Simulation summary

Crystal, System, Method, Remark, "pre-reaction coadsorption energy of both molecules, negative when bound [eV]", Energy of reaction between the separated reactants and the separated products [eV], "Lowest reaction energy found among the sites, separated reactants to separated products [eV]", Energy of the adsorbed product state with respect to the separated reactants [eV]
α-cristobalite SiO2(101) with 4.9 Q3 silanols per nm², "etch step (*NH)(*O)2SiF + HF(g) + HF(g) → (*O)2SiF2···*NH2 + HF(g) (HF adding across the Si-N back bond, with a second HF as the proton's relay; NH in place of one of the site's O neighbours), 1.63 nm² cell", ωB97M-V//r2SCAN+rVV10, not checked against measurements, -0.90, -0.27, -0.51, -0.74